Computed values

## H-terminated Ge(100)-(2×1) (one H per dimer atom), etch step (*Ge)2(*GeH)GeH + HCl(g) → (*Ge)2GeHCl + *GeH2 (HCl breaking the Ge-Ge dimer bond), supercell cross-section 1.28 nm²
RPBE//r2SCAN+rVV10 results
remark: r2SCAN+rVV10 missed its lab check on barriers; a lower path may exist
E(TS) − E(adsorbed reactants): 1.44 eV